Calculated properties

crystal & symmetry & system & method & remark & surface energy per unit area [J m⁻²] \\
\hline
MoPd5 & Cmmm & (010)-oriented surface, slab thickness = 11.6 Å & GGA-PBEsol & - & 1.69 \\
BaCa2Sn & Cmcm & (001) surface, 18.0 Å film & r²SCAN & - & 0.62 \\
Ti4TaCo5 & P4/mmm & (101) surface, 11.4 Å film & GGA-PBEsol & - & 2.69 \\
ordered In0.75Al0.25N & R-3m & (11-20)-oriented surface, slab thickness = 8.0 Å & MACE-MPA-0 (machine-learned potential) & - & 1.35 \\
MgZrPtPd & F-43m & (110)-oriented surface, slab thickness = 11.4 Å & PET-OMAD-S (machine-learned potential) & - & 1.35 \\
Cr3B2 & P4/mbm & (101)-oriented surface, slab thickness = 7.6 Å & GGA-PBEsol & doubtful: the cells may be in different spin or electronic states, so their differences needn't come from the stated change & 4.07 \\
ScZr3In3 & P63/m & (0001)-oriented surface, slab thickness = 12.2 Å & r²SCAN+rVV10 & - & 1.41 \\
Pd8AuZn2 & C2/m & (001)-oriented surface, slab thickness = 11.8 Å & HSE12 & doubtful: it includes the strain energy of another functional's geometry & 1.54 \\
Ca2VO4 & Pbam & (010) surface, 4.6 Å film & PET-OMat-S (machine-learned potential) & - & 1.27 \\
CeAl2Ge2 & P-3m1 & (11-20)-oriented surface, slab thickness = 6.4 Å & PET-OMat-S (machine-learned potential) & - & 0.81 \\
AlSnO3 & P-31m & (10-10)-oriented surface, slab thickness = 8.6 Å & mBEEF & doubtful: it includes the strain energy of another functional's geometry & 1.08 \\
CaCo2BP & I4mm & (100) surface, 3.6 Å film & HSE12s & doubtful: it includes the strain energy of another functional's geometry & 1.96 \\
Ca2WO5 & C2 & (001)-oriented surface, slab thickness = 21.5 Å & DFT-LDA & doubtful: it includes the strain energy of another functional's geometry & 0.71 \\
La2Y3 & R-3m & (11-20)-oriented surface, slab thickness = 7.2 Å & GGA-PBEsol & - & 1.08 \\
MnFeSi2 & P21 & (100)-oriented surface, slab thickness = 13.3 Å & vdW-DF2 & doubtful: it includes the strain energy of another functional's geometry & 1.54 \\
Ba2RuO2Se2 & C2/m & (010) surface, 6.0 Å film & r²SCAN+D3(BJ)-ATM & doubtful: it includes the strain energy of another functional's geometry & 0.82 \\
FrRbCu2Te2 & Cm & (010)-oriented surface, slab thickness = 6.5 Å & r²SCAN & - & 0.31 \\
MgScCu2 & P63/mmc & (10-10)-oriented surface, slab thickness = 7.6 Å & HSE & doubtful: it includes the strain energy of another functional's geometry & 1.57 \\
SrIr4In6 & I-42m & (001)-oriented surface, slab thickness = 5.0 Å & optB88-vdW & doubtful: it includes the strain energy of another functional's geometry & 1.40 \\
CaAu4Ag2 & I4/mmm & (101)-oriented surface, slab thickness = 8.5 Å & PET-OMat-S (machine-learned potential) & - & 0.74 \\
NaAgF2 & C2/m & (100)-oriented surface, slab thickness = 10.9 Å & HSE & - & 0.17 \\
Pd6Cu2Ge & C2/m & (001)-oriented surface, slab thickness = 15.4 Å & GGA-PBEsol & - & 2.08 \\
YScIr & Pnma & (001)-oriented surface, slab thickness = 4.3 Å & MACE-MPA-0 (machine-learned potential) & - & 0.78 \\
In2Ga2BAs5 & R3m & (11-20) surface, 4.0 Å film & GGA-PBEsol & - & 0.36 \\